ScTi2O5 (Cc, No. 9) by r2SCAN+U -> minimum Ti–O interatomic distance 1.82 Å, minimum Sc–O interatomic distance 2.05 Å